When an H atom (neighbours Ga at 1.65 Å (which has 4 O), Zn at 1.70 Å (4 O); nearest O at 2.36 and 2.51 Å) at interstitial H (charge -1; as H on metal; nearest metals Ga at 1.7 Å, Zn at 1.7 Å, Zn at 2.8 Å, Ga at 3.1 Å and Zn at 3.2 Å) in a-InGaZnO$_{4}$ is calculated with DFT (r2SCAN) (remark: such values missed their lab check, which had only other elements; a learned potential made the glass; usually not the lowest form at this charge), the ²H C_Q is 0.073 MHz and the asymmetry parameter of the nuclear quadrupole interaction is 0.28.